Computed values

orthorhombic NbV2As (Ama2)
functional: GGA-PBEsol
remark: doubtful
mixing energy relative to V3As and Nb3As in the Pm-3n structure: 59.91 meV per atom